Crystal & Symmetry & System & Method & Remark & Result \\
\hline
alpha-Al2O3 & R-3c & Mn on Al's site, charge +1, spin 3/2, about C3 symmetry, nucleus: Al with 6 O at 1.83 to 2.02 Å, 2.66 Å from the atom with the most spin & PBEsol on HSE06 geometries & - & ²⁷Al quadrupolar coupling constant 4.52 MHz; ∫(ρ↑ − ρ↓) dV over the atom's Voronoi cell 0.004 electrons \\
alpha-quartz silicon dioxide & P3_221 & complex of Ge on the Si site and Na in an interstitial position, total magnetic moment 0 μB for q = +1 and 1 μB for q = 0, metastable configuration at q = 0 & DFT (r2SCAN) & one charge is never the lowest (negative U); this method missed its lab check & E(0/+1) - E_VBM 5.04 eV; E_CBM - E(0/+1) 1.56 eV \\
monoclinic zirconium oxide & P2_1/c & complex of Al on the Zr site and N on the O site, charge +3, at a 3-fold site of O, C1 symmetry, local vibrational mode: the highest of 2, mainly a stretch of O-N & RPBE at r2SCAN's lattice & its lab check passed, but had no case like this & vibrational wavenumber in the harmonic approximation using a cell with 72 sites and a single k point 1217 cm-1 \\
fluorinated (111)-oriented bixbyite Y2O3 surface with 3.1 μ-F per nm² & - & surface Y atom (bonded to 5 O, and to 2 O of the adsorbate; 1.4 Å below the adsorbate-free surface's top heavy atom) beside reacted acetylacetone (enol) (split into C5H7O2 (on Y) and H (on O)), adsorbate coverage of 0.52 per nm² & PBEsol ΔSCF on r2SCAN+rVV10 geometries & its lab check passed, but had no case like this; its calibration, in a metal, may not carry over; other products may be lower; less sure for a transition metal in a compound & EB(Y 3d5/2) (adsorbate-free surface E_vac = 0, calibrated to one experimental line) 161.29 eV \\
gaseous SeH(NMe2) & - & name: (dimethylamido)hydridoselenium & binary-encounter-Bethe (BEB) theory on G0W0 levels//ωB97X-D3(BJ) & not checked against measurements & electron-impact total ionization cross section (TICS) at 70 eV 13.3 Å²; electron-impact total ionization cross section (TICS) at 100 eV 12.7 Å²; electron-impact total ionization cross section (TICS) at 200 eV 9.79 Å²; electron-impact total ionization cross section (TICS) at 500 eV 5.62 Å²; electron-impact total ionization cross section (TICS) at 1000 eV 3.38 Å² \\
amorphous SiO_x (x = 1.75) in a supercell of composition Si40O70 & - & reaction Si-Si + HCl → Si-Cl + H-Si of one molecule with one Si-Si bond, average of 3 typical bonds & PBE0-D3(BJ) on r2SCAN+rVV10 geometries & the same calculation in r2SCAN+rVV10 missed its lab check on reaction energies; the glass is a bond-switching model; many such bonds gave no path & energy of reaction from the separated gas molecule and glass, negative when energetically favored 0.28 eV \\
amorphous In-Ga mixed oxide with a molar In-to-Ga ratio of 1:2 & - & O atom (bonded to 1 In and 2 Ga; 2.25 Å from the defect) at interstitial H (charge +1; as a hydroxyl; nearest metals Ga at 2.4 Å, Ga at 2.5 Å, In at 3.0 Å, Ga at 3.2 Å and Ga at 3.3 Å) & DFT (r2SCAN) & such values missed their lab check; a learned potential made the glass; includes a lasting rearrangement of the glass & ¹⁷O QCC (C_Q) 6.20 MHz; EFG asymmetry parameter η 0.34 \\
gaseous Co(CO)(NO)(thf)⁺ & - & doublet, cation of: carbonyl(nitrosyl)(tetrahydrofuran)cobalt & ωB97X-D3(BJ) & - & ZPE correction 3.640 eV \\
H/Si(100)-(2×1) (1 H per dimer atom, then H → I at 0.8 nm⁻²) & - & recoil ejection of SiI from the surface, surface-normal impulse toward the vacuum on all of SiI, linked to the slab by 3 Si–Si bonds, its Si located 2.29 Å below the uppermost atom, 1.18 nm² cell at 0 K & DFT (r2SCAN) & this method missed its lab check on differences between elements' cohesive energies & single-point removal energy of neutral SiI with no geometry optimization 6.42 eV \\
AlN (aluminium nitride) & - & complex of Ca on the Al site and O on the N site, charge +1, spin 1/2, about C1 symmetry, nucleus: Al with 4 N at 1.85 to 1.90 Å, 1.9 Å from the atom with the most spin & PBEsol on HSE06 geometries & - & ²⁷Al quadrupolar coupling constant 4.66 MHz; ∫(ρ↑ − ρ↓) dV over the atom's Voronoi cell -0.002 electrons \\
CH3CH* dissociation to CH3C* + H* on the (110) face of Al-terminated D0₂₃ (ZrAl3-type) ZrAl3 & - & - & harmonic transition-state theory on rev-vdW-DF2 & this method missed its lab check on barriers & log10 of the rate constant of the forward reaction in s⁻¹ at 200 °C 2.4; log10 of the rate constant of the forward reaction in s⁻¹ at 300 °C 4.3; log10 of the rate constant of the forward reaction in s⁻¹ at 400 °C 5.6; log10(k_rev/s⁻¹) at 300 °C, per site at unit coverages 8.0 \\
freestanding Hf0.5Zr0.5O2 membrane with (100) faces and 6 cation layers, derived from the centrosymmetric Pbcn polymorph & - & cations ordered in alternating Hf and Zr planes, 1 HF added to each face of the 30 Å² surface cell, Miller indices for a 4.9 × 5.7 × 5.2 Å cell & r2SCAN+rVV10 & not checked against measurements & tensile (+) or compressive (−) surface stress along the cell's 5.21 Å axis -1.65 N/m; surface stress σs perpendicular to the 5.21 Å cell vector (negative if compressive) 1.08 N/m; magnitude of the surface shear stress along the 5.21 Å cell edge 0.89 N/m \\
the gas-phase ligand exchange WOCl4 + GeH4 → WH(O)Cl3 + GeH3Cl & - & - & CCSD(T)//ωB97X-D3(BJ) & not checked against measurements; part of the path wasn't followed, so the barrier may be higher; its basis overbinds saddles with such heavy atoms, so the barrier is probably too low & ΔH‡(298 K) relative to separated reactants on the singlet surface 89.3 kJ mol⁻¹ \\
amorphous In-Zn oxide (In:Zn = 1:5) & - & O atom (neighbours Zn at 1.93 Å (which has 4 O), Zn at 1.97 Å (4 O), Zn at 2.03 Å (4 O), In at 2.14 Å (5 O); 2.63 Å from the defect) at interstitial H (charge -1; as H on metal; nearest metals In at 1.8 Å, Zn at 1.8 Å, Zn at 2.8 Å, Zn at 2.9 Å and Zn at 3.0 Å) & DFT (r2SCAN) & not checked against measurements; a learned potential made the glass; usually not the lowest form at this charge; without the cell's charged background, about 0.2 eV higher per unit of positive charge; with the core hole its sign may differ & initial-state O 1s core-level binding energy shift relative to the O average in the defect-free film -0.22 eV; initial-state O 1s core-level binding energy shift relative to the same atom in the defect-free structure -0.49 eV \\
fluorinated monoclinic HfO2(-111), with 18.3 F per nm² & - & surface Hf atom (bonded to 4 F and O, and to O and C of the adsorbate; 0.2 Å below the adsorbate-free surface's top heavy atom) beside intact adsorbed AlMe2(OiPr), coverage 0.76 per nm² & r2SCAN on r2SCAN+rVV10 geometries & the surface is metastable, as it has a lower form; a bond of the surface opens; less sure, as electrons probably drifted into a level that the hole pulls down & Bader charge on core-ionised Hf, counting the hole's positive charge 2.90 e \\
O-deficient site (V_O) with added H close to the a-Al2O3/a-SiO2 interface & - & 2.1 Å deep in a-Al2O3, measured from interface 1 & hybrid DFT (HSE06) & one site in one model; an unsure charge correction; a lower structure may be missing; not checked against measurements & energy required to remove the H atom to a free atom, with the Fermi level at midgap of amorphous Al2O3 2.11 eV \\
β-Si3N4(0001) with surface densities of 6.0 nm⁻² for NH2 and 6.0 nm⁻² for NH & - & one impact of a neutral 25 eV Ar atom, incident along the normal, on a line that passes 1.55 Å from H 0.1 Å above the top and 0.40 Å from H 0.8 Å below the top, slab at 0 K, depths below the host's highest atom, negative above it & r2SCAN molecular dynamics & one trajectory, not a mean & depth of the incident particle at 37.1 fs 0.54 angstrom; depth of the incident particle at 54.4 fs 1.05 angstrom; depth of the incident particle at 91.4 fs 0.70 angstrom; depth of the incident particle at 119.8 fs -0.28 angstrom; depth of the incident particle at 160.8 fs -2.03 angstrom; depth of the incident particle at 186.6 fs -3.21 angstrom \\
reaction AlH3(N(CH3)3)* → AlH2(N(CH3)3)* + H* on Al/Ni-terminated NiAl(110) precovered with 3.0 Me-amd per nm² & - & 1.64 nm² cell, Me-amd: N,N'-dimethylacetamidinate & rev-vdW-DF2 & this method missed its lab check on clean surfaces' barriers; getting through the layer probably has a higher barrier & forward activation barrier from the adsorbed reactant 0.13 eV; transition-state level on the energy profile, with the gas-phase reactant as zero -0.29 eV \\
amorphous In-Zn mixed oxide with a molar In-to-Zn ratio of 1:3 & - & H atom (of a hydroxyl; nearest O at 0.973 and 1.92 Å; its O has In at 2.10 Å (which has 6 O), In at 2.20 Å (5 O), In at 2.32 Å (6 O)) at interstitial H (charge +1; as a hydroxyl; nearest metals Zn at 2.3 Å, In at 2.5 Å, In at 2.5 Å, In at 2.7 Å and In at 2.8 Å) & DFT (r2SCAN) & such values missed their lab check, which had only other elements; a learned potential made the glass & NQCC C_Q for ²H 0.269 MHz; EFG asymmetry parameter η 0.08 \\
BiSbTe3 & P2/m & Ba on the Bi site, ordered alloy, under the most favorable growth conditions for the defect, Δμ_Ba = -4.34 eV and Δμ_Bi = -0.67 eV relative to the elemental phases & r2SCAN+rVV10 with HSE06 band edges + a hydrogenic model with r2SCAN's band mass & an unsure finite-size correction; not checked against measurements & defect formation energy ΔHD,q (q = 0, EF = EV) 1.16 eV \\
4H-carborundum & - & complex of As on the Si site and Cl on the C site, 4H polytype, charge -1, spin 1/2, on the hexagonal site of C and the hexagonal site of Si, about C1 symmetry, nucleus: Si with 4 C at 1.88 to 1.89 Å, 2.66 Å from the atom with the most spin & hybrid DFT (HSE06) & the isotropic part lacks core polarization & weakest principal silicon-29 hyperfine coupling -14.4 MHz; intermediate-magnitude principal value of the ²⁹Si hyperfine tensor -14.6 MHz; ²⁹Si HF tensor principal value Aii (largest in magnitude) -19.9 MHz \\
OH⁻ attack on the Si-O bond of Si(OH)3-OH in water & - & explicit solvation by 6 further H2O, 1 mol dm⁻³ etchant, by an associative mechanism & r2SCAN-D4/SMD//B3LYP-D4 & this method missed its lab check & ΔGRC relative to isolated reactants (T = 25 °C) -22.2 kJ mol⁻¹; first transition-state free energy with respect to infinitely separated reactants (silicon–oxygen bond formation and hydrogen transfer, 25 °C) 33.0 kJ mol⁻¹; Gibbs free energy change for forming the intermediate adduct from the separated reactants at 25 °C 6.2 kJ mol⁻¹; free energy of the second transition state (Si–O bond breaking and hydrogen transfer) with respect to the isolated reactants at 25 °C 36.3 kJ mol⁻¹; Gibbs free energy change from the separated reactants to the product complex at 25 °C -22.6 kJ mol⁻¹ \\
AlAs & F-43m & recoiling Al atom, bonded to 4 As, 144-atom cell at 0 K, kicked along [0.34 0.92 -1], 49° from pointing at a bonded neighbour, on a line that passes 1.0 Å from the Al atom 3.9 Å ahead & r2SCAN molecular dynamics & - & peak kinetic energy of the most energetic secondary recoil for a primary recoil of 6.91 eV 1.3 eV; peak kinetic energy of the most energetic secondary recoil for a primary recoil of 8.29 eV 0.7 eV; peak kinetic energy of the most energetic secondary recoil for a primary recoil of 9.09 eV 1.0 eV; peak kinetic energy of the most energetic secondary recoil for a primary recoil of 9.95 eV 0.6 eV \\
the reaction 5 Al(CH3CH(CH2)CH3)3(g) + TiI4(g) → TiAl(s) + 4 Al(CH3CH(CH2)CH3)2I(g) + 7 CH3C(CH2)CH3(g) + 7/2 H2(g) & - & - & ωB97M-V with measured sublimation enthalpies and rev-vdW-DF2's formation energy of the solid & this method missed its lab check & change in enthalpy on reaction, ΔH, at 298 K 2.61 eV \\
near-interface V_N, SiO2 on the polar faces of GaN & - & 3.2 Å into GaN from interface 2, N-polarity (000-1) face of GaN touching SiO2, 4 bonds to Ga & hybrid DFT (HSE06) & one site in one model; a metastable level; not converged with the cell's size; this method missed its lab check & thermodynamic charge transition level ε(+3/+2) referenced to the GaN valence band maximum 0.94 eV; EC − Et (+3/+2, GaN) 2.27 eV; E(+3/+2) − EV, with EV of amorphous SiO2 2.00 eV; trap level (+3/+2) below EC of a-SiO2 5.47 eV; thermodynamic charge transition level ε(+2/+1) referenced to the GaN valence band maximum 0.80 eV; EC − Et (+2/+1, GaN) 2.42 eV \\
fluorinated MgO(111), with 13.1 bridging F per nm² & - & recoil ejection of Mg from the surface, outward kick perpendicular to the surface on the Mg atom (3 Mg-O plus 3 Mg-F surface bonds, 0.96 Å below the top atom), 0.91 nm² supercell at 0 K & r2SCAN+rVV10 on r2SCAN geometries & not checked against measurements & unrelaxed removal energy of neutral Mg (all atoms fixed) 12.80 eV \\
Ru (ruthenium metal) & P6_3/mmc & random substitution of ruthenium by silver, 6.2 defects per 100 lattice sites, static lattice, directionally averaged & r2SCAN + Kubo-Greenwood on PBEsol geometries & - & residual resistivity ρ0 24.9 uOhm cm; specific residual resistivity of the defects ρ0/c 4.0 μΩ cm per % of sites \\
gas-phase ligand exchange RhCl3 + Si(CH3)3(N(CH3)2) → Rh(N(CH3)2)Cl2 + SiCl(CH3)3 & - & - & PW6B95-D3(BJ)//ωB97X-D3(BJ) & not checked against measurements; a ground state's spin is unsure & H(products) − H(reactants) at 298 K -103.8 kJ mol⁻¹ \\
one Ta atom on free-standing monolayer h-BN with a single B vacancy, at 4% biaxial tension & - & - & RPBE on r2SCAN+rVV10 geometries & the same calculation in r2SCAN+rVV10 missed its lab check & E_bind at the most favourable binding site, free-atom reference, positive when bound 11.07 eV; saddle-point energy for passing through, measured from the free-atom limit -10.60 eV; energy change from an adatom on the pristine sheet to the most stable site -10.71 eV; energy difference between the penetration transition state and an adatom on the pristine sheet, positive if the transition state is higher -10.25 eV \\
bimolecular gas-phase abstraction step GeH3 + InCl3 → GeH3Cl + InCl2 & - & - & transition-state theory with Eckart tunneling on r2SCAN-D4//ωB97X-D3(BJ) & overstated, as the saddle lies below the reactants & log₁₀ of the second-order rate constant (cm³ molecule⁻¹ s⁻¹) in the infinite-pressure limit at 100 °C -10.8; log₁₀ of the second-order rate constant (cm³ molecule⁻¹ s⁻¹) in the infinite-pressure limit at 200 °C -11.3; log₁₀ of the second-order rate constant (cm³ molecule⁻¹ s⁻¹) in the infinite-pressure limit at 300 °C -11.6; log₁₀ of the second-order rate constant (cm³ molecule⁻¹ s⁻¹) in the infinite-pressure limit at 400 °C -11.8 \\
H-terminated GaP(001)-(2×2) & - & neutral N atom on P's site, 1 H/dimer, cell area 1.18 nm² & HSE06-D3(BJ)//r2SCAN+rVV10 & r2SCAN+rVV10 missed its lab check & segregation energy from the ninth atomic layer to the top atomic layer (a covered site) (negative if favourable) -0.50 eV; segregation energy from the ninth atomic layer to the top atomic layer (a threefold site next to one anion) (negative if favourable) -0.29 eV; segregation energy from the ninth to the third atomic layer (negative if favorable) -0.68 eV; segregation energy E(atomic layer 5) − E(atomic layer 9) -0.03 eV; layer-9-to-layer-7 segregation energy, counting atomic layers (negative means favourable) -0.17 eV \\
interfacial Mo at coincident Ru(0001)/TiN(001) & - & solute at an Ru site, 3.1 Å from the interface plane, 1.01 nm² of interface per solute atom, matching 16:11 surface unit cells, rotated 4.3°, TiN at 3.1% and -0.2% strain & DFT (r2SCAN) & not checked against measurements; an idealized interface, with no sites tried inside the TiN & E_seg relative to a substitutional site in bulk Ru (negative if bound) -0.33 eV \\